First-principles data

According to DFT-r2SCAN, ZrCdSr2S5 (Cmc21, #36) has an electron effective mass of 0.67 electron masses.
According to DFT-r2SCAN, AlInSr2S5 (Cmc21, #36) has an electron effective mass of 0.42 electron masses.
At the DFT-r2SCAN level, ScAgBa2O4 (P4/mmm, #123) shows an electron effective mass of 1.50 electron masses.
At the r2SCAN+U level, Mn6O7F5 (C2, #5) shows an electron effective mass of 3.30 electron masses.
According to r2SCAN+rVV10, PuSr2LiSe4 (P2/m, #10) has an electron effective mass of 13.00 electron masses.
According to r2SCAN+rVV10, Rb5SiAs3 (Pnma, #62) has an electron effective mass of 1.00 electron masses.
According to DFT-r2SCAN, Ti(AsO4)F (C2/c) has an electron effective mass of 3.10 electron masses.
According to DFT-r2SCAN, Rb2PuB2O6 (R-3m, #166) has an electron effective mass of 6.60 electron masses.
According to r2SCAN+rVV10, Rb4GeSiSe6 (Cm, #8) has an electron effective mass of 1.10 electron masses.
According to DFT-r2SCAN, PuScLi2Se4 (P2/m, #10) has an electron effective mass of 15.00 electron masses.
At the r2SCAN+rVV10 level, VLaSe4 (P-1, #2) shows an electron effective mass of 2.20 electron masses.
According to r2SCAN+rVV10, InTeBr (P21/c, #14) has an electron effective mass of 0.63 electron masses.